Q: What does HSE06 + a hydrogenic model with r²SCAN's band mass give for a Mg interstitial (Mg$_{\mathrm{i}}$) in rhombohedral Bi$_2$Te$_3$ (remark: a lower state may be missing; spin-orbit coupling matters here, and is left out; this method missed its lab check)?
A: The E(2+/+) - E$_{VBM}$ is 0.86 eV, the E$_{CBM}$ - E(2+/+) is 0.00 eV, the E(+/0) - E$_{VBM}$ is 0.86 eV and the E$_{CBM}$ - E(+/0) is 0.00 eV.

Q: What does DD-r²SCAN give for Al on Sn's site next to Zn on Sn's site in rutile SnO2 (P42/mnm) (in its lowest form at each charge) (remark: the pair may not be bound; not checked against measurements)?
A: The E(2-/3-) - E$_{VBM}$ is 2.87 eV, the ∂(ε(-2/-3) − E$_{VBM}$)/∂P is 5 meV/GPa and the pressure coefficient of E$_C$ − ε(-2/-3) is 48 meV/GPa.

Task: estimate the G0W0@r²SCAN + r²SCAN relaxation energies result for a P interstitial (P$_{\mathrm{i}}$) in zinc-blende AlAs (F$\bar{4}$3m, #216) (remark: a lower state may be missing; the guest may have taken a host atom's site; a charge may not be stable; an unsure finite-size correction; may be too deep; not converged with the cell's size; not checked against measurements).
Answer: E(3+/+) - E$_{VBM}$ 0.17 eV

Task: estimate the r2SCAN meta-GGA result for an Pt atom inserted into amorphous Al$_2$O$_3$ (most stable site in each amorphous cell, cell-averaged) (remark: not checked against measurements; a learned potential made the glass; inside a band).
Answer: E(3+/2+) - E$_{VBM}$ -0.20 eV

Task: estimate the HISS result for a N interstitial next to a Ge substitutional (N$_{\mathrm{i}}$–Ge$_{\mathrm{Si}}$) in c-Si (μ$_{tot}$(q = 0) = 1 μB, μ$_{tot}$(q = -1) = 0 μB, q = 0 in a metastable atomic configuration) (remark: this method missed its lab check).
Answer: E(0/-) - E$_{VBM}$ 0.54 eV and E$_{CBM}$ - E(0/-) 0.89 eV

Task: estimate the HSE06 hybrid DFT result for a H interstitial next to a C atom occupying a Si lattice site (H$_{\mathrm{i}}$–C$_{\mathrm{Si}}$) in zinc-blende SiGe (ordered alloy, total magnetic moment 1 μB for q = 0 and 0 μB for q = -1, metastable configuration for q = -1) (remark: the same atoms are lower as another defect).
Answer: E(0/-) - E$_{VBM}$ 0.91 eV and E$_{CBM}$ - E(0/-) 0.18 eV

Q: What does HSE06 hybrid DFT give for a Li interstitial next to a Ca atom occupying a Ga lattice site (Li$_{\mathrm{i}}$–Ca$_{\mathrm{Ga}}$) in β-Ga$_2$O$_3$ (ground-state structure at each charge state q) (remark: not checked against measurements)?
A: The E(+/0) - E$_{VBM}$ is 0.50 eV, the ∂(ε(+1/0) − E$_{VBM}$)/∂P is -6 meV/GPa and the pressure coefficient of E$_C$ − ε(+1/0) is 52 meV/GPa.

Q: What does HISS give for Ti on Si's site next to a vacancy of Si in 4H-SiC (P63mc) (on the hexagonal site of Si and the quasi-cubic site of Si, net spin 2 μB at charge -2 and 1 μB at charge -3) (remark: this method missed its lab check)?
A: The E(2-/3-) - E$_{VBM}$ is 3.00 eV and the E$_{CBM}$ - E(2-/3-) is 0.69 eV.

Q: What does HSE06 hybrid DFT give for a N atom occupying an O lattice site next to a Ge atom occupying an In lattice site (NO–GeIn) in bixbyite In$_2$O$_3$ (Ia$\bar{3}$, #206) (ground-state structure at each charge state q) (remark: its two charges lie on unlike sites or axes; not checked against measurements)?
A: The E(3+/0) - E$_{VBM}$ is 1.56 eV.

Task: estimate the r2SCAN meta-GGA result for an O monovacancy (VO) in ceria (CeO$_2$) (μ$_{tot}$(q = +1) = 1 μB, μ$_{tot}$(q = 0) = 2 μB) (remark: this method missed its lab check).
Answer: E(+/0) - E$_{VBM}$ 2.21 eV and E$_{CBM}$ - E(+/0) 0.03 eV

Q: What does HSEsol give for a La monovacancy next to a F atom occupying an O lattice site (VLa–FO) in rhombohedral AlLaO$_3$ (ground-state structure at each charge state q) (remark: not checked against measurements)?
A: The E(0/-) - E$_{VBM}$ is 0.48 eV.

Q: What does G0W0@r²SCAN + r²SCAN relaxation energies give for Au on Al's site in InAl3As4 (P-43m) (an ordered alloy) (remark: spin-orbit coupling matters here, and is left out; less sure for a partly filled d or f shell; a lower state may be missing; not converged with the cell's size; not checked against measurements)?
A: The E(+/0) - E$_{VBM}$ is 0.42 eV and the E(0/-) - E$_{VBM}$ is 0.83 eV.

Task: estimate the HSE06 hybrid DFT result for S on C's site next to a vacancy of C in C (Fd-3m) (in its lowest form at each charge).
Answer: E(-/2-) - E$_{VBM}$ 4.68 eV, ∂(ε(-1/-2) − E$_{VBM}$)/∂P 11 meV/GPa and pressure coefficient of E$_C$ − ε(-1/-2) -5 meV/GPa

Task: estimate the DD-r²SCAN result for Mo on Cd's site in zinc-blende CdTe (F-43m) (net spin 3 μB at charge +1 and 4 μB at charge 0).
Answer: E(+/0) - E$_{VBM}$ 1.01 eV and E$_{CBM}$ - E(+/0) 0.79 eV

Q: What does DD-RSH-CAM + a hydrogenic model with r²SCAN's band mass give for a Sb atom occupying a Se lattice site (SbSe) in B1 PbSe (remark: spin-orbit coupling matters here, and is left out; this method missed its lab check)?
A: The E(0/-) - E$_{VBM}$ is 0.00 eV and the E$_{CBM}$ - E(0/-) is 0.54 eV.

Q: What does dielectric-dependent range-separated hybrid r²SCAN give for a single W adatom on a free-standing 2H-WSe$_2$ monolayer biaxially strained by −2% (compressive) (remark: the same atoms are lower as another defect; a charge is only barely stable; such values missed their lab check)?
A: The E(0/-) - E$_{VBM}$ is 2.55 eV, the E$_{CBM}$ - E(0/-) is 0.12 eV and the vacuum-aligned ε(0/-1) is -3.15 eV.

Task: estimate the HSE06 hybrid DFT result for Nb_Pd point defect in a free-standing Cairo-pentagonal PdSe$_2$ monolayer (remark: the same atoms are lower as another defect; a charge is only barely stable; such values missed their lab check).
Answer: E(0/-) - E$_{VBM}$ 2.16 eV, E$_{CBM}$ - E(0/-) 0.05 eV, vacuum-aligned ε(0/-1) -3.81 eV, E(-/2-) - E$_{VBM}$ 2.77 eV, E$_{CBM}$ - E(-/2-) -0.56 eV and vacuum-aligned ε(-1/-2) -3.20 eV

Q: What does HSE06 hybrid DFT give for As on the B site next to As on the B site (AsB–AsB) in cubic BAs (ground-state structure at each charge state q) (remark: not checked against measurements)?
A: The E(+/0) - E$_{VBM}$ is 0.99 eV, the ∂(ε(+1/0) − E$_{VBM}$)/∂P is -2 meV/GPa and the pressure coefficient of E$_C$ − ε(+1/0) is -5 meV/GPa.

Task: estimate the G0W0@r²SCAN + r²SCAN relaxation energies result for a Ru interstitial (Ru$_{\mathrm{i}}$) in Zn$_4$SeS$_3$ (P$\bar{4}$3m, #215) (atomically ordered alloy) (remark: a lower state may be missing; less sure for a partly filled d or f shell; the host's gap may be too narrow; not converged with the cell's size; not checked against measurements).
Answer: E(2+/+) - E$_{VBM}$ 1.54 eV

Q: What does HSE06 hybrid DFT give for a H interstitial next to a Hf atom occupying an Y lattice site (H$_{\mathrm{i}}$–Hf$_{\mathrm{Y}}$) in cubic Y$_2$O$_3$ (ground-state structure at each charge state q) (remark: the pair may not be bound; its two charges lie on unlike sites or axes; not checked against measurements)?
A: The E(2+/0) - E$_{VBM}$ is 3.17 eV, the ∂(ε(+2/0) − E$_{VBM}$)/∂P is -6 meV/GPa and the pressure coefficient of E$_C$ − ε(+2/0) is 34 meV/GPa.

Q: What does DD-RSH-CAM give for a Pd atom occupying a Sb lattice site (PdSb) in rhombohedral Sb$_2$Te$_3$ (remark: an unsure finite-size correction; spin-orbit coupling matters here, and is left out; less sure for a partly filled d or f shell; a charge may not be stable; a lower state may be missing; this method missed its lab check)?
A: The E(-/2-) - E$_{VBM}$ is 0.14 eV, the E$_{CBM}$ - E(-/2-) is 0.14 eV, the E(2-/3-) - E$_{VBM}$ is 0.19 eV and the E$_{CBM}$ - E(2-/3-) is 0.09 eV.

Q: What does DD-r²SCAN give for a Bi atom occupying a Zn lattice site (BiZn) in zinc-blende ZnTe (ground-state structure at each charge state q) (remark: not checked against measurements)?
A: The E(0/-) - E$_{VBM}$ is 1.89 eV, the ∂(ε(0/-1) − E$_{VBM}$)/∂P is 15 meV/GPa and the pressure coefficient of E$_C$ − ε(0/-1) is 90 meV/GPa.

Q: What does HSE06 hybrid DFT give for a Si atom occupying a P lattice site (SiP) in Al$_3$GaP$_4$ (P$\bar{4}$3m, #215) (atomically ordered alloy) (remark: not checked against measurements)?
A: The E(+/0) - E$_{VBM}$ is 0.18 eV, the E$_{CBM}$ - E(+/0) is 2.13 eV, the E(0/-) - E$_{VBM}$ is 0.64 eV and the E$_{CBM}$ - E(0/-) is 1.66 eV.

Task: estimate the HSE06 hybrid DFT result for a Zn monovacancy (VZn) in zinc-blende ZnSe (μ$_{tot}$(q = 0) = 0 μB, μ$_{tot}$(q = -1) = 1 μB, q = -1 in a metastable atomic configuration).
Answer: E(0/-) - E$_{VBM}$ 0.63 eV and E$_{CBM}$ - E(0/-) 1.79 eV